First-principles data

wurtzite GaN, germanium substitutional on gallium paired with a cadmium substitutional on gallium, charge +1, spin 1/2, about C1 symmetry, nucleus: N with 3 Ga at 1.94 to 1.95 Å and 1 Cd at 2.27 Å, with the most spin; HSE06; ¹⁴N A-tensor eigenvalue of smallest magnitude: -6.39 MHz; principal component of A(¹⁴N) with the second-largest magnitude: -6.42 MHz; largest-magnitude principal value of the ¹⁴N hyperfine tensor: 75.6 MHz; part of the ¹⁴N hyperfine constant a_iso due to core-electron spin polarization: -28.0 MHz
wurtzite AlN [P6₃mc], sulfur substitutional on nitrogen paired with a lithium substitutional on aluminum, charge 0, spin 1/2, about Cs symmetry, nucleus: N with 4 Al at 1.89 to 1.90 Å, 2.87 Å from the atom with the most spin, mean of 2 alike; HSE06; ¹⁴N A-tensor eigenvalue of smallest magnitude: 1.21 MHz; principal component of A(¹⁴N) with the second-largest magnitude: 1.26 MHz; largest-magnitude principal value of the ¹⁴N hyperfine tensor: 9.66 MHz; part of the ¹⁴N hyperfine constant a_iso due to core-electron spin polarization: -2.62 MHz